With r²SCAN, we obtain for a freestanding (001) thin film (t = 1.18 nm) of niobium monoarsenide (#109) (asymmetric slab of 8 atomic layers, ordered F adlayer (8.3 atoms/nm²) on the Nb-terminated top surface) a relaxed d_1,2 (top layer = 1) of 1.013 Å, a relaxed d_2,3 (top layer = 1) of 1.952 Å and a relaxed d_3,4 (top layer = 1) of 0.995 Å.
Calculations on a free-standing 0.9 nm thick (010) film of TiSi2 (Cmcm) (6 atomic layers, both faces Si-terminated and cut 1.99 Å above the next Ti layer) with r²SCAN yield a relaxed d_1,2 (top layer = 1) of 2.064 Å, a relaxed d_2,3 (top layer = 1) of 0.525 Å and a relaxed d_3,4 (top layer = 1) of 1.660 Å.
Calculations on a free-standing 1.07 nm thick (111) film of NiAl (Pm-3m) (13 atomic layers, both faces Al-terminated, with 7.1 O atoms/nm² adsorbed in an ordered layer on the top face) with r²SCAN yield a relaxed d_1,2 (top layer = 1) of 1.025 Å, a relaxed d_2,3 (top layer = 1) of 0.475 Å and a relaxed d_3,4 (top layer = 1) of 0.934 Å.
With r²SCAN, we obtain for a freestanding (110) thin film (t = 2.95 nm) of ruthenium monoaluminide (#221) (14 atomic layers thick, top surface covered by an ordered nitrogen overlayer at 7.9 atoms nm⁻²) (remark: magnetic here, unlike the bulk, perhaps spuriously) a relaxed d_1,2 (top layer = 1) of 2.157 Å, a relaxed d_2,3 (top layer = 1) of 2.098 Å and a relaxed d_3,4 (top layer = 1) of 2.114 Å.
Calculations on a freestanding (100) thin film (t = 0.63 nm) of molybdenum (#229) (4 atomic layers thick, top surface covered by an ordered fluorine overlayer at 10.1 atoms nm⁻²) with r²SCAN yield a relaxed d_1,2 (top layer = 1) of 1.478 Å, a relaxed d_2,3 (top layer = 1) of 1.662 Å and a relaxed d_3,4 (top layer = 1) of 1.352 Å.
Calculations on a free-standing 0.7 nm thick (110) film of Ta (Im-3m) (3 atomic layers, with 6.5 Cl atoms/nm² adsorbed in an ordered layer on the top face) with r²SCAN yield a relaxed d_1,2 (top layer = 1) of 2.286 Å and a relaxed d_2,3 (top layer = 1) of 2.246 Å.
Calculations on a freestanding (100) thin film (t = 0.88 nm) of cobalt monosilicide (#198) (thickness 16 atomic layers, two mixed Co/Si surfaces, each cut 0.87 Å above the underlying Co/Si layer) with r²SCAN (remark: magnetic here, unlike the bulk, perhaps spuriously) yield a relaxed interlayer distance between layers 1 and 2 from the top (negative because their order is reversed) of -0.031 Å, a relaxed d_2,3 (top layer = 1) of 0.603 Å and a relaxed d_3,4 (top layer = 1) of 0.289 Å.
With r²SCAN, we obtain for a freestanding (10-10) thin film (t = 2.35 nm) of elemental ruthenium (#194) (atomic layers: 20, termination: Ru (both surfaces), as-cut outer layer spacing: 0.78 Å) (remark: magnetic here, unlike the bulk, perhaps spuriously) a relaxed d_1,2 (top layer = 1) of 0.687 Å, a relaxed d_2,3 (top layer = 1) of 1.544 Å and a relaxed d_3,4 (top layer = 1) of 0.775 Å.
Calculations on a freestanding (111) thin film (t = 3.11 nm) of iridium (#225) (14 atomic layers thick, top surface covered by an ordered oxygen overlayer at 7.8 atoms nm⁻²) with r²SCAN yield a relaxed d_1,2 (top layer = 1) of 2.258 Å, a relaxed d_2,3 (top layer = 1) of 2.211 Å and a relaxed d_3,4 (top layer = 1) of 2.230 Å.
Calculations on a freestanding (111) thin film (t = 1.18 nm) of scandium trialuminide (#221) (5 atomic layers thick, top surface covered by an ordered oxygen overlayer at 3.5 atoms nm⁻²) with r²SCAN yield a relaxed d_1,2 (top layer = 1) of 2.449 Å, a relaxed d_2,3 (top layer = 1) of 2.382 Å and a relaxed d_3,4 (top layer = 1) of 2.385 Å.
Calculations on a freestanding (0001) thin film (t = 3.02 nm) of molybdenum monophosphide (#187) (19 atomic planes, top and bottom surfaces terminated by molybdenum) with r²SCAN yield a relaxed d_1,2 (top layer = 1) of 1.392 Å, a relaxed d_2,3 (top layer = 1) of 1.686 Å and a relaxed d_3,4 (top layer = 1) of 1.575 Å.
Calculations on a freestanding (100) thin film (t = 1.33 nm) of elemental rhodium (#225) (number of atomic layers N = 7) with r²SCAN yield a relaxed d_1,2 (top layer = 1) of 1.824 Å, a relaxed d_2,3 (top layer = 1) of 1.902 Å and a relaxed d_3,4 (top layer = 1) of 1.909 Å.
With r²SCAN, we obtain for a freestanding (110) thin film (t = 0.45 nm) of titanium(III) nitride (#225) (number of atomic layers N = 3) a relaxed d_1,2 (top layer = 1) of 1.406 Å and a relaxed d_2,3 (top layer = 1) of 1.406 Å.
With r²SCAN, we obtain for a freestanding (110) thin film (t = 1.79 nm) of wolfram (#229) (number of atomic layers N = 8) a relaxed d_1,2 (top layer = 1) of 2.161 Å, a relaxed d_2,3 (top layer = 1) of 2.254 Å and a relaxed d_3,4 (top layer = 1) of 2.242 Å.
Calculations on a freestanding (111) thin film (t = 1.12 nm) of cobalt disilicide (#225) (11 atomic layers, symmetric Si termination, as-cut d12 = 1.53 Å to the subsurface Si layer) with r²SCAN yield a relaxed d_1,2 (top layer = 1) of 1.420 Å, a relaxed d_2,3 (top layer = 1) of 0.864 Å and a relaxed d_3,4 (top layer = 1) of 0.832 Å.
With GGA-PBEsol, we obtain for a freestanding (110) thin film (t = 0.8 nm) of cobalt monoaluminide (#221) (4 atomic layers thick, top surface covered by an ordered hydrogen overlayer at 8.9 atoms nm⁻²) a relaxed d_1,2 (top layer = 1) of 2.018 Å, a relaxed d_2,3 (top layer = 1) of 1.988 Å and a relaxed d_3,4 (top layer = 1) of 2.009 Å.